Computed values

| compound | symmetry | measured | method | E_f [eV per atom] |
|---|---|---|---|---|
| gold aluminum sulfide (AuAlS₂) | #15 | - | HSE06 hybrid DFT | -0.8 |
| C40 TiSi2 | P6222 | TiSi2 (orthorhombic, Fddd): formation enthalpy -42.9 kcal/mol | r2SCAN meta-GGA | -0.5 |